Simulation summary

PBEsol run on NiAl (nickel monoaluminide) in Pm-3m, Si randomly substituted for Al, 6.1 per 100 lattice sites, or 12% of the Al sites finished: minimum Si–Si nearest-neighbor distance = 2.89 Å, d_min(Si–Al) = 2.80 Å, d_min(Si–Ni) = 2.34 Å, minimum Al–Al nearest-neighbor distance = 2.76 Å, d_min(Al–Ni) = 2.41 Å, minimum Ni–Ni nearest-neighbor distance = 2.54 Å